Crystal & Symmetry & Case & Functional & Remark & Result & experiment \\
\hline
HfO$_6$Sr$_2$Ti & I4/m & - & GGA-PBEsol & doubtful & hole mass (harmonic mean over directions) 1.912 m_e & - \\
gallium monoselenide & - & 2D sheet & GGA-PBE & - & ionization potential 5.81 eV & - \\
Ge2InSbTe5 & P3m1 & Bi substituting for Te (site 3 of 5), 1 in 20 & PET-MAD-S 1.6 (machine-learned potential) & doubtful: it includes the strain energy of another functional's geometry & substitution energy 0.92 eV & - \\
Hg2GeO4 & Fddd & sheet, 2 layers & PBE+D3 & - & electron affinity 4.49 eV & - \\
molybdenum diphosphide(010) surface & Cmc2$_1$ & slab thickness = 5.6 Å & r2SCAN meta-GGA & - & work function 4.99 eV & - \\
theta-tantalum(III) nitride(11$\bar{2}$0) surface & - & slab thickness = 5.9 Å & r2SCAN meta-GGA & doubtful: it includes the strain energy of another functional's geometry & surface energy 3.38 J/m2 & - \\
Mg2GeSiN4 & P21 & - & r2SCAN meta-GGA & - & formation energy -1.05 eV/atom & - \\
Cd$_2$SeTe & P3m1 & substitutional antimony impurity at the tellurium site ($\mathrm{Sb_{Te}}$), 1-in-9 replacement & GGA-PBEsol & doubtful: it includes the strain energy of another functional's geometry & substitution energy 1.51 eV & - \\
wurtzite AlP & P63mc & (11-20) surface, 5.8 Å film & HSE06 hybrid DFT & - & calculated smallest direct gap 2.266 eV & bulk AlP (F-43m): smallest direct gap = 3.6 eV (298 K, at zone centre) \\
Cd$_2$S$_3$Zn & I$\bar{4}$m2 & - & r²SCAN+D3(BJ) & - & calculated smallest direct gap 1.710 eV & - \\
AlMnY(100) surface & P4/nmm & slab thickness = 8.4 Å & GGA-PBEsol & - & magnetic moment 0.81 μB/atom & - \\
Al$_2$PSb(11$\bar{2}$0) surface & R3m & slab thickness = 4.1 Å & HSE06 hybrid DFT & - & calculated smallest direct gap 2.610 eV & - \\